Calculated properties

At the HSE06 with spin-orbit coupling level, Bi4MgTe7 [P-3m1] shows an energy gap Eg from HSE06 with spin-orbit interaction of 0.08 eV and a signed inversion gap at the HSE06 level (positive if normal, negative if inverted) of -0.14 eV.
At the HSE06 with spin-orbit coupling level, Mg2HgTe3 [P3m1] shows an energy gap Eg from HSE06 with spin-orbit interaction of 1.03 eV and a signed inversion gap at the HSE06 level (positive if normal, negative if inverted) of 1.03 eV.
According to HSE06 with spin-orbit coupling, rocksalt YBi has an energy gap Eg from HSE06 with spin-orbit interaction of 0.00 eV and a signed inversion gap at the HSE06 level (positive if normal, negative if inverted) of -0.11 eV.
At the HSE06 with spin-orbit coupling level, ordered Sn₀.₅Ge₀.₅Se [Pmc2₁, #26] shows an energy gap Eg from HSE06 with spin-orbit interaction of 0.90 eV.
At the HSE06 with spin-orbit coupling level, ordered Mg₀.₂Cd₀.₈O [I-4, #82] shows an energy gap Eg from HSE06 with spin-orbit interaction of 1.62 eV and a signed inversion gap at the HSE06 level (positive if normal, negative if inverted) of 1.62 eV.
According to HSE06 with spin-orbit coupling, BiGeTe3 [R-3] has an energy gap Eg from HSE06 with spin-orbit interaction of 0.22 eV, a signed inversion gap at the HSE06 level (positive if normal, negative if inverted) of 0.22 eV and a topologically nontrivial band gap calculated with HSE06 of 0.00 eV.
According to HSE06 with spin-orbit coupling, monoclinic GaTe [C2/m, #12] has an energy gap Eg from HSE06 with spin-orbit interaction of 1.62 eV and a signed inversion gap at the HSE06 level (positive if normal, negative if inverted) of 1.65 eV.
At the HSE06 with spin-orbit coupling level, ZnBe₂Te₃ [Imm2, #44] shows an energy gap Eg from HSE06 with spin-orbit interaction of 2.39 eV.
At the HSE06 with spin-orbit coupling level, baddeleyite-type HfO₂ shows an energy gap Eg from HSE06 with spin-orbit interaction of 5.68 eV and a topologically nontrivial band gap calculated with HSE06 of 0.00 eV.
According to HSE06 with spin-orbit coupling, ZnBeO₂ [Pna2₁, #33] has an energy gap Eg from HSE06 with spin-orbit interaction of 4.70 eV.
At the HSE06 with spin-orbit coupling level, Pt₃Bi₂S₂ [I2₁3, #199] shows an energy gap Eg from HSE06 with spin-orbit interaction of 0.00 eV and a topologically nontrivial band gap calculated with HSE06 of 0.00 eV.
At the HSE06 with spin-orbit coupling level, Ta₅Al₃C [P6₃/mcm, #193] shows an energy gap Eg from HSE06 with spin-orbit interaction of 0.00 eV and a signed inversion gap at the HSE06 level (positive if normal, negative if inverted) of -0.67 eV.